Pt solute atom at the [001] symmetric tilt Σ5 (210) grain boundary in face-centred cubic Cu, solute on the roomiest Cu site, 0.86 nm² of boundary per solute atom by r²SCAN (remark: this method missed its lab check) -> energy of the segregated solute minus that of the solute on a substitutional site in bulk Cu -0.35 eV